First-principles data

- monoclinic ZrO2, Pt substituting for Zr, charge +2, spin 1, about C1 symmetry, nucleus: O with 1 Pt at 1.96 Å and 2 Zr at 2.36 to 2.42 Å, with the most spin: DD-PBE0 on HSE06 geometries (remark: a lower, rearranged state exists) a_iso(¹⁷O) -24.6 MHz, ¹⁷O dipolar hyperfine coupling T (A∥ = a_iso + 2T) -55.2 MHz, ¹⁷O quadrupolar coupling constant C_Q 11.1 MHz, net unpaired spin inside the atomic Voronoi polyhedron 0.728 electrons
- α-Al2O3 (R-3c, rhombohedral), Ge substituting for Al paired with Si substituting for Al, charge -1, spin 1/2, about C3 symmetry, nucleus: O with 4 Al at 1.87 to 1.99 Å, 2.81 Å from the atom with the most spin, mean of 3 alike: DD-PBE0 on HSE06 geometries (remark: this charge is never the stable one) a_iso(¹⁷O) -54.5 MHz, ¹⁷O dipolar hyperfine coupling T (A∥ = a_iso + 2T) -5.81 MHz, ¹⁷O quadrupolar coupling constant C_Q 2.47 MHz, net unpaired spin inside the atomic Voronoi polyhedron 0.052 electrons
- alpha-quartz SiO2 (P3221, trigonal), N substituting for O paired with Li in an interstitial position, charge +1, spin 1/2, about C1 symmetry, nucleus: O with 2 Si at 1.59 to 1.62 Å, 2.71 Å from the atom with the most spin: HSE06 a_iso(¹⁷O) -4.83 MHz, ¹⁷O dipolar hyperfine coupling T (A∥ = a_iso + 2T) -3.68 MHz, ¹⁷O quadrupolar coupling constant C_Q -5.17 MHz, η_EFG 0.14, net unpaired spin inside the atomic Voronoi polyhedron 0.019 electrons, integrated s spin density inside the atomic PAW sphere 0.001 electrons
- monoclinic Ga2O3, In substituting for Ga paired with Zn substituting for Ga, charge 0, spin 1/2, on the Ga site with 4 O at a mean 1.84 Å and the Ga site with 6 O at a mean 2.00 Å, about Cs symmetry, nucleus: O with 3 Ga at 1.84 to 1.92 Å, 2.78 Å from the atom with the most spin, mean of 2 alike: HSE06 a_iso(¹⁷O) -2.54 MHz, ¹⁷O dipolar hyperfine coupling T (A∥ = a_iso + 2T) -3.93 MHz, ¹⁷O quadrupolar coupling constant C_Q 6.85 MHz, η_EFG 0.11, net unpaired spin inside the atomic Voronoi polyhedron 0.019 electrons, integrated s spin density inside the atomic PAW sphere 0.001 electrons
- baddeleyite-type HfO2, Lu substituting for Hf paired with Nb substituting for Hf, charge -1, spin 1/2, about C1 symmetry, nucleus: O with 1 Hf at 2.01 Å, 1 Nb at 2.02 Å and 1 Lu at 2.25 Å, 2.02 Å from the atom with the most spin: DD-PBE0 on HSE06 geometries a_iso(¹⁷O) 3.20 MHz, ¹⁷O dipolar hyperfine coupling T (A∥ = a_iso + 2T) -4.87 MHz, ¹⁷O quadrupolar coupling constant C_Q -1.82 MHz, net unpaired spin inside the atomic Voronoi polyhedron 0.040 electrons
- ZnO, Ag substituting for Zn paired with N substituting for O, charge +2, spin 1, about Cs symmetry, nucleus: O with 3 Zn at 1.92 to 1.94 Å and 1 Ag at 2.25 Å, 3.24 Å from the atom with the most spin, mean of 2 alike: DD-PBE0 on HSE06 geometries a_iso(¹⁷O) -6.57 MHz, ¹⁷O dipolar hyperfine coupling T (A∥ = a_iso + 2T) -2.90 MHz, ¹⁷O quadrupolar coupling constant C_Q 2.21 MHz, net unpaired spin inside the atomic Voronoi polyhedron 0.032 electrons
- ZrSiO4 (I41/amd, tetragonal), H in an interstitial position paired with H in an interstitial position, charge +1, spin 1/2, about C1 symmetry, nucleus: O with 1 Si at 1.61 Å and 2 Zr at 2.17 to 2.20 Å, 2.17 Å from the atom with the most spin: DD-PBE0 on HSE06 geometries (remark: this charge is never the stable one) a_iso(¹⁷O) 4.84 MHz, ¹⁷O dipolar hyperfine coupling T (A∥ = a_iso + 2T) -2.72 MHz, net unpaired spin inside the atomic Voronoi polyhedron 0.049 electrons
- ordered Hf0.5Zr0.5O2 (Pc, monoclinic), Al substituting for Zr paired with F substituting for O, polar orthorhombic phase, Hf and Zr in alternate (001) planes, charge -1, spin 1/2, on the O site with 1 Hf and 2 Zr at a mean 2.11 Å, about C1 symmetry, nucleus: O with 2 Zr at 2.11 to 2.31 Å and 2 Hf at 2.13 to 2.18 Å, 2.31 Å from the atom with the most spin: PBEsol on HSE06 geometries a_iso(¹⁷O) -5.27 MHz, ¹⁷O dipolar hyperfine coupling T (A∥ = a_iso + 2T) -5.64 MHz, ¹⁷O quadrupolar coupling constant C_Q -0.96 MHz, net unpaired spin inside the atomic Voronoi polyhedron 0.074 electrons
- cubic Y2O3 (Ia-3, cubic), Ge substituting for Y paired with N substituting for O, charge -1, spin 1/2, on the Y site with 6 O at a mean 2.28 Å, about C1 symmetry, nucleus: O with 3 Y at 2.13 to 2.22 Å, 2.98 Å from the atom with the most spin: PBEsol on HSE06 geometries (remark: this charge is never the stable one) a_iso(¹⁷O) -29.4 MHz, ¹⁷O dipolar hyperfine coupling T (A∥ = a_iso + 2T) -7.17 MHz, ¹⁷O quadrupolar coupling constant C_Q -1.62 MHz, net unpaired spin inside the atomic Voronoi polyhedron 0.063 electrons
- rutile SnO2 (P42/mnm), Pd on Sn's site, charge +1, spin 1/2, about C2v symmetry, nucleus: O with 1 Pd at 1.95 Å and 2 Sn at 2.10 Å, 3.9 Å from the atom with the most spin: DD-PBE0 on HSE06 geometries a_iso(¹⁷O) -0.77 MHz, ¹⁷O dipolar hyperfine coupling T (A∥ = a_iso + 2T) -9.33 MHz, net unpaired spin inside the atomic Voronoi polyhedron 0.037 electrons
- HfSiO4 (I41/amd, tetragonal), Ni substituting for Hf, charge 0, spin 1, about C1 symmetry, nucleus: O with 1 Si at 1.61 Å, 1 Ni at 2.05 Å and 1 Hf at 2.21 Å, 2.05 Å from the atom with the most spin: HSE06 a_iso(¹⁷O) -24.3 MHz, ¹⁷O dipolar hyperfine coupling T (A∥ = a_iso + 2T) -3.57 MHz, ¹⁷O quadrupolar coupling constant C_Q 3.31 MHz, η_EFG 0.67, net unpaired spin inside the atomic Voronoi polyhedron 0.032 electrons, integrated s spin density inside the atomic PAW sphere 0.006 electrons
- MgO, B substituting for Mg paired with F substituting for O, charge +1, spin 1/2, about Cs symmetry, nucleus: O with 1 B at 1.53 Å and 5 Mg at 2.09 to 2.40 Å, 1.53 Å from the atom with the most spin, mean of 2 alike: PBEsol on HSE06 geometries a_iso(¹⁷O) -78.2 MHz, ¹⁷O dipolar hyperfine coupling T (A∥ = a_iso + 2T) -6.18 MHz, ¹⁷O quadrupolar coupling constant C_Q -4.16 MHz, net unpaired spin inside the atomic Voronoi polyhedron 0.049 electrons